Within r2SCAN, Li2Pd2Be (space group Pm) is found to have a mean atomic volume of 12.7 Å³/atom.

Ca$_6$SiO$_8$ (space group Fm$\bar{3}$m) was studied in r2SCAN, where its mean atomic volume equals 13.5 Å³/atom.

CuNi40IrTe32 (space group Pm) was studied in r2SCAN, where its mean atomic volume equals 18.9 Å³/atom.

Li$_6$Pb$_2$O$_7$ (space group P$\bar{1}$) was studied in r2SCAN, where its mean atomic volume equals 11.4 Å³/atom.